| crystal | space group | system | theory | remark | static dielectric constant ε_0 |
|---|---|---|---|---|---|
| MgCd2HgS4 | I-42m | +0.5% biaxial strain in the (001) plane | DFT-PBEsol | doubtful | 11 |
| Bi2Ba2O2S3 | C2/m | -0.75% (100) biaxial strain | DFT (r2SCAN) | - | 61 |